Calculated properties

| crystal | space group | functional | calculated band gap [eV] |
|---|---|---|---|
| Sn3GeTe4 | R3m | r²SCAN+rVV10 | 0.24 |